We ran transition-state theory on r2SCAN+rVV10 on the reaction Na-O + NH3 → Na-NH2 + H-O of one molecule with one Na-O bond in Na<sub>2</sub>Si<sub>2</sub>O<sub>5</sub> glass (at one 2.28 Å bond picked as typical, with the attacked Na bonded to 5 O, and the leaving O to 1 Si and 3 Na at angles of 86°, 99° and 134° to the bond) (remark: not checked against measurements; a learned potential made the glass; other bonds change too; the search is unsure in glasses with a metal; includes a lasting rearrangement of the glass; no tunnelling or back reaction) and found that its log10 of the rate per bond in s⁻¹ (in equilibrium with the gas at 1 bar, 400 °C) is -7.3 and its log10 of the rate per bond in s⁻¹ (in equilibrium with the gas at 1 bar, 900 °C) is -1.6.
When the reaction Si-Si + CH3OH → Si-OCH3 + H-Si of one molecule with one Si-Si bond in hydrogenated amorphous silicon (a-Si:H) containing 10% hydrogen (H<sub>12</sub>Si<sub>108</sub> supercell) (at one 2.38 Å bond picked as typical, with the attacked Si bonded to 4 Si, and the leaving Si to 4 Si at angles of 96°, 110° and 131° to the bond) is calculated with transition-state theory on r2SCAN+rVV10 (remark: not checked against measurements; a learned potential made the glass; other bonds change too; some cells of the glass have a lower form; may be several orders of magnitude too high; the highest of 2 saddles; no tunnelling or back reaction), the log10 of the rate per bond in s⁻¹ (in equilibrium with the gas at 1 bar, 25 °C) is -42.4.
When the reaction Y-O + H2 → Y-H + H-O of one molecule with one Y-O bond in Y<sub>2</sub>O<sub>3</sub> glass (at one 2.32 Å bond picked for a low transition state, with the attacked Y bonded to 6 O, and the leaving O to 3 Y at angles of 96° and 131° to the bond) is calculated with transition-state theory on r2SCAN+rVV10 (remark: not checked against measurements; a learned potential made the glass; other bonds change too; may be several orders of magnitude too high; the search is unsure in glasses with a metal; no tunnelling or back reaction), the log10 of the rate per bond in s⁻¹ (in equilibrium with the gas at 1 bar, 25 °C) is 1.5.
We ran transition-state theory on r2SCAN+rVV10 on the reaction Ti-O + NH3 → Ti-NH2 + H-O of one molecule with one Ti-O bond in TiSi<sub>2</sub>O<sub>6</sub> glass (at one 2.18 Å bond picked for a low product, with the attacked Ti bonded to 6 O, and the leaving O to 3 Ti at angles of 92° and 98° to the bond) (remark: not checked against measurements; a learned potential made the glass; other bonds change too; may be several orders of magnitude too high; the search is unsure in glasses with a metal; no tunnelling or back reaction) and found that its log10 of the rate per bond in s⁻¹ (in equilibrium with the gas at 1 bar, 25 °C) is -4.5.
We ran transition-state theory on r2SCAN+rVV10 on the reaction Si-O + NH3 → Si-NH2 + H-O of one molecule with one Si-O bond in La<sub>2</sub>Si<sub>2</sub>O<sub>7</sub> glass (at one 1.61 Å bond picked as typical, with the attacked Si bonded to 4 O, and the leaving O to 1 Si and 2 La at angles of 95° and 139° to the bond) (remark: not checked against measurements; a learned potential made the glass; other bonds change too; may be several orders of magnitude too high; the search is unsure in glasses with a metal; the attacked bond doesn't fully break; no tunnelling or back reaction) and found that its log10 of the rate per bond in s⁻¹ (in equilibrium with the gas at 1 bar, 25 °C) is -32.1.
When the reaction Si-O + NH3 → Si-NH2 + H-O of one molecule with one Si-O bond in Hf<sub>2</sub>Si<sub>2</sub>O<sub>5</sub>N<sub>2</sub> glass (at one 1.61 Å bond picked for a low transition state, with the attacked Si bonded to 3 O and 1 N, and the leaving O to 1 Si and 1 Hf at an angle of 166° to the bond) is calculated with transition-state theory on r2SCAN+rVV10 (remark: not checked against measurements; a learned potential made the glass; other bonds change too; may be several orders of magnitude too high; the search is unsure in glasses with a metal; the highest of 2 saddles; the attacked bond doesn't fully break; a higher saddle may lie on the way; no tunnelling or back reaction), the log10 of the rate per bond in s⁻¹ (in equilibrium with the gas at 1 bar, 25 °C) is -6.8.
We ran transition-state theory on r2SCAN+rVV10 on the reaction Si-O + NH3 → Si-NH2 + H-O of one molecule with one Si-O bond in amorphous Y2Si2O7 (at one 1.67 Å bond picked as typical, with the attacked Si bonded to 4 O, and the leaving O to 2 Si at an angle of 123° to the bond) (remark: not checked against measurements; a learned potential made the glass; other bonds change too; may be several orders of magnitude too high; the search is unsure in glasses with a metal; rough, as the saddle's unstable mode wasn't resolved; no tunnelling or back reaction) and found that its log10 of the rate per bond in s⁻¹ (in equilibrium with the gas at 1 bar, 25 °C) is -42.1.
When the reaction Ga-O + CH3OH → Ga-OCH3 + H-O of one molecule with one Ga-O bond in InGaZnO<sub>4</sub> glass (at one 1.86 Å bond picked as typical, with the attacked Ga bonded to 5 O, and the leaving O to 2 Ga, 1 In and 1 Zn at angles of 91°, 100° and 158° to the bond) is calculated with transition-state theory on r2SCAN+rVV10 (remark: not checked against measurements; a learned potential made the glass; other bonds change too; the search is unsure in glasses with a metal; the attacked bond doesn't fully break; includes a lasting rearrangement of the glass; no tunnelling or back reaction), the log10 of the rate per bond in s⁻¹ (in equilibrium with the gas at 1 bar, 400 °C) is -17.1 and the log10 of the rate per bond in s⁻¹ (in equilibrium with the gas at 1 bar, 900 °C) is -8.4.